Within N12, Ag2GeS2Se [Cmc21, No. 36] is found to have a theoretical min. direct gap of 0.668 eV. Within r2SCAN+D3(BJ), AlTa4Ge(100) [I422, No. 97] (9.4 Å slab) is found to have a γ_surf of 3.28 J/m². Within HSE06 hybrid DFT, Co2BaSi2 [I4/mmm, No. 139] is found to have a theoretical band gap of 0.00 eV. A Br dopant on a Se site (site 2 of 4) in ordered In0.5Ga0.5Se [P-6m2, No. 187] (substitution level 1/24) was studied in DFT-LDA (remark: doubtful: it includes the strain energy of another functional's geometry), where its energy of substitution equals 0.57 eV. Within vdW-DF-cx, Ga substituting for Si in BaSiSe3 [C2/m] (1 in 8) (remark: doubtful: it includes the strain energy of another functional's geometry) is found to have an energy of substitution of 0.66 eV. Au4Ca5Ge(110) [P4/mmm, No. 123] (10.0 Å slab) was studied in HSE06 hybrid DFT, where its theoretical band gap equals 0.00 eV. AgBa2SbO6(100) [I4/m, No. 87] (11.2 Å slab) was studied in HSE06 hybrid DFT, where its γ_surf equals 0.93 J/m². Within PBEsol+D3(BJ), a Bi dopant on a Si site in BaSi2TeO8 [C2/m, No. 12] (substitution level 1/6) is found to have a net magnetic moment of the simulation cell (spin only) of 1 μB. A B dopant on a C site in MgCN2 [P63/mmc, No. 194] (doped with 25% boron) was studied in WC (remark: doubtful), where its net magnetic moment of the simulation cell (spin only) equals 0.307 μB and its largest local magnetic moment (spin contribution) equals 0.075 μB. S substituting for O (next to 1 Cr, 2 Ni and 1 Zn) in ZnCrNiO4 [Imma] (1 in 16) was studied in HSE06 hybrid DFT, where its density of electronic states g(E) within roughly 0.4 eV on either side of the Fermi level equals 0.009 states/eV per atom, its net magnetic moment of the simulation cell (spin only) equals 16 μB and its largest local magnetic moment (spin contribution) equals 2.602 μB. The (001) surface of MnCo4Ge6 [I-42m] (8.5 Å film) was studied in HISS, where its net spin moment equals 0.65 μ_B/atom. Within HSE06 hybrid DFT, Cl substituting for Se (site 2 of 5) in Cd3Zn3Se5Te [P3m1] (1 in 15) is found to have a theoretical largest Eg near the Fermi energy of 1.253 eV and a theoretical electronic gap between occupied and empty levels of 0.000 eV. Sn4AuPd2 [R-3m, No. 166] was studied in PET-OMAD-S (machine-learned potential), where its V/N equals 21.5 Å³/atom. Within r2SCAN meta-GGA, Ta2S3(110) [P21/m, No. 11] (5.7 Å slab) is found to have a γ_surf of 0.43 J/m². Within DFT-LDA, AlRu3Ti2(110) [P4/mmm, No. 123] (8.6 Å slab) is found to have a density of electronic states g(E) within roughly 0.2 eV on either side of the Fermi level of 0.726 states/eV per atom. Within rev-vdW-DF2, Pt substituting for Ag in Ca2AgSi3 [Fmmm] (1 in 4) is found to have a density of electronic states g(E) within roughly 0.4 eV on either side of the Fermi level of 0.250 states/eV per atom. Within r2SCAN meta-GGA, ordered In0.5Ga1.5NSb(11-20) [R3m, No. 160] (9.5 Å slab) is found to have an ionisation energy of 4.43 eV. The (100) surface of Y3Ge2 [P4/mbm] (11.3 Å film) was studied in r2SCAN+D3(BJ), where its γ_surf equals 1.53 J/m². Within r2SCAN meta-GGA, BaGe3 [I4/mmm, No. 139] is found to have a density of electronic states g(E) within roughly 0.4 eV on either side of the Fermi level of 0.396 states/eV per atom. SrPtGa6 [P4/mmm] was studied in HISS, where its density of electronic states g(E) within roughly 0.4 eV on either side of the Fermi level equals 0.227 states/eV per atom. NiTaSi(11-20) [R-3m, No. 166] (3.9 Å slab) was studied in MACE-MPA-0 (machine-learned potential), where its γ_surf equals 1.86 J/m². InGaAs2 [R-3m] was studied in SG4, where its density of electronic states g(E) within roughly 0.2 eV on either side of the Fermi level equals 0.546 states/eV per atom and its ⟨vF⟩ equals 7.826 10⁵ m/s. Within DFT (PBEsol), Al7Co2Fe2(010) [C2/m, No. 12] (11.1 Å slab) is found to have a net spin moment of 0.29 μ_B/atom. Within DFT (PBEsol), Mg4ZnSe5 [I-4m2] is found to have a θD^el of 245.5 K. Within BEEF-vdW, a (11-20) film of Ba3Au (about 14 Å thick) is found to have a work function of 2.63 eV. Within r2SCAN+D3(BJ), a sheet of Mg2VI6 [C2/m] (1 layer) is found to have an ionisation energy of 5.41 eV. Co4Pt5Ni4 [I4/m] was studied in EAM (force field), where its Voigt–Reuss–Hill shear modulus equals 54.92 GPa, its Young's modulus (Voigt–Reuss–Hill average) equals 151.0 GPa, its elastic tensor component C11 equals 246.7 GPa, its elastic tensor component C12 equals 169.3 GPa, its elastic tensor component C13 equals 183.1 GPa and its elastic tensor component C33 equals 248.6 GPa. A neutral F vacancy defect in BiCu2AgF8 [I422, No. 97] (24 atoms/cell) was studied in SCAN+rVV10, where its net magnetic moment of the simulation cell (spin only) equals 3 μB and its largest local magnetic moment (spin contribution) equals 0.751 μB. A neutral Mo vacancy defect in MoMnP2 [P63/mmc, No. 194] (32 atoms/cell) was studied in HSE06 hybrid DFT, where its density of electronic states g(E) within roughly 0.4 eV on either side of the Fermi level equals 0.330 states/eV per atom, its spin polarization near the Fermi level equals -31.06 %, its net magnetic moment of the simulation cell (spin only) equals 20.27 μB and its largest local magnetic moment (spin contribution) equals 3.022 μB. The (100) surface of Ta3W2Mo3 [Immm] (8.0 Å film) was studied in BEEF-vdW, where its work function equals 4.28 eV. mitrofanovite Pt3Te4 [R-3m] was studied in PET-MAD-S 1.6 (machine-learned potential), where its E_f equals -0.42 eV/atom. Within DFT (PBEsol), a Ti dopant on a Cr site in CrMoWC3 [P-6, No. 174] (substitution level 1/6) is found to have a density of electronic states g(E) within roughly 0.4 eV on either side of the Fermi level of 0.339 states/eV per atom.